DFT results

compound  system  method  remark  result
fcc Cu Σ5 (001) twist grain boundary containing H  1 solute atom per 0.64 nm²  RPBE  only its sign in r2SCAN was checked against measurements  effect of solute on work of separation, per solute atom, Rice-Wang (positive = cohesion-enhancing, negative = embrittling), without solute rearrangement to other surface sites -0.32 eV
bcc Mo bicrystal with Hf at its Σ3 (110) twist boundary  1 solute atom per 0.84 nm²  PBEsol  only its sign in r2SCAN was checked against measurements  Δ(2γ_int) per solute atom in the Rice-Wang model, solute at its most stable site on either fracture surface (negative = embrittling) -0.77 eV